DFT results

Task: estimate the hybrid DFT (HSE06) result for KAgSb₂S₄ [No. 5] (remark: doubtful: it includes the strain energy of another functional's geometry).
Answer: enthalpy of mixing ΔH_mix from the C2/c end members KSbS₂ and AgSbS₂ 26.61 meV/atom